1. a-SiO2 functionalized with OH at 4.1 groups/nm², C atom (in a molecule with no bond to the surface; bonded to H, N and 2 C; one of 2 alike) of intact adsorbed SiH3(NiPr2), θ = 0.69 nm⁻²: r2SCAN ΔSCF on r2SCAN+rVV10 geometries (remark: not checked against measurements; one small patch, and a learned potential made the glass; the surface is metastable, as it has a lower form; at best metastable, as a reacted form is lower) core-level C 1s binding-energy shift (relative to C bonded to H, N and 2 C in gaseous SiH3(NiPr2)) 0.14 eV